According to HSE, hexagonal V₄GeSiN₂ in P6̄m2, no. 187 (remark: doubtful: it includes the strain energy of another functional's geometry) has an enthalpy of formation of -0.78 eV/atom.
According to r2SCAN+D3(BJ), hexagonal InPtTh in P6̄2m, no. 189 has an electronic density of states near the Fermi level (within about 0.4 eV) of 0.453 states/eV per atom.
At the SOGGA level, orthorhombic Zn₅Pd₆Y in Cmmm, no. 65 shows an electronic density of states near the Fermi level (within about 0.4 eV) of 0.302 states/eV per atom.
According to HSE, the (010) surface of orthorhombic MnSbS₂Cl in Pnma, no. 62 (3.8 Å slab) (remark: not the ground state) has a surface energy per unit area of 0.20 J/m^2.
At the r²SCAN level, a neutral Cu vacancy defect in tetragonal Cu₂AgNi in I4/mmm, no. 139 (32-site supercell) shows an electronic density of states near the Fermi level (within about 0.4 eV) of 0.694 states/eV per atom.
At the rMS-RPBEl level, the (11-20) surface of BaSrPtZn in R3m (6.7 Å film) shows a WF of 2.50 eV.
At the DFT-LDA level, Al-site Ge (4-fold site) in rhombohedral Al₄PdSi in R3̄m, no. 166 (1 in every 16 substituted) shows an electronic density of states near the Fermi level (within about 0.4 eV) of 0.323 states/eV per atom.
According to r²SCAN, the (100) surface of orthorhombic MgCaSb₂ in Pmmn, no. 59 (10.9 Å slab) has a nearest-neighbor distance averaged over all atoms of 2.965 Å, a height difference between the highest and lowest nuclei in the film of 9.160 Å and a smallest interatomic separation of 2.702 Å.
According to GGA-PBEsol, Sc-site Zr (12-fold site) in tetragonal AuPd₂Sc₅ in I4/mcm, no. 140 (1 in every 20 substituted) has an energy of substitution of 0.44 eV.
According to r²SCAN, the (100) surface of Ag4Al5 in P-1 (12.1 Å film) (remark: doubtful) has an electronic density of states near the Fermi level (within about 0.2 eV) of 0.348 states/eV per atom.
According to MS1, orthorhombic Cd₂RbK₃Cl₄Br₄ in Amm2, no. 38 has an effective mass of electrons of 0.50 m_e.
According to TM, the (100) surface of tetragonal PdBaGe₃ in I4mm, no. 107 (9.1 Å slab) has a WF of 3.66 eV.
At the HSE level, the (101) surface of tetragonal W₄VSi₃ in I4/mcm, no. 140 (8.6 Å slab) shows a calculated band gap of 0.00 eV.
At the MVS level, HoPdBi in F-43m shows an electronic density of states near the Fermi level (within about 0.4 eV) of 1.583 states/eV per atom, a spin polarization ratio near the Fermi energy of -79.36 % and a maximum spin magnetic moment on a single atom of 3.653 Bohr magnetons.
According to GGA-PBEsol, trigonal Nb₂CN in P3m1, no. 156 has an electronic density of states near the Fermi level (within about 0.4 eV) of 0.387 states/eV per atom.
At the HSE level, the (100) surface of TiCoAl in Cmcm (7.7 Å film) shows a calculated band gap of 0.00 eV.
At the MS1 level, cubic Ag₃Pt in Pm3̄m, no. 221 shows an electronic density of states near the Fermi level (within about 0.4 eV) of 0.379 states/eV per atom.
At the r²SCAN level, rhombohedral Al₃Pd₃PtSi in R3, no. 146 shows an a of 6.923 Å and a lattice parameter c of 8.251 Å.
At the r2SCAN+rVV10 level, the (10-10) surface of La3Pt2NiSn3 in P-62m (19.7 Å film) shows a WF of 2.86 eV.
At the r²SCAN level, Sr2SbSnP in P21/m shows an effective mass of electrons of 0.20 m_e.
At the HSE level, a neutral B interstitial in Zr3NiAuCuAl3 in P3 (27-atom cell, from the pure elements) (remark: doubtful: it includes the strain energy of another functional's geometry) shows a formation energy of 0.65 eV.
At the GGA-PBEsol level, tetragonal Mo₄NbTa₃ in P4/mmm, no. 123 shows an electronic density of states near the Fermi level (within about 0.4 eV) of 0.683 states/eV per atom.
At the HSE level, the (100) surface of tetragonal ZnAu₂MgBa in I4̄m2, no. 119 (8.7 Å slab) shows a calculated band gap of 0.00 eV.
At the GGA-PBEsol level, the (311) surface of bcc Cr (3.8 Å slab) (remark: doubtful) shows a magnetic moment per atom of 0.45 μB per atom.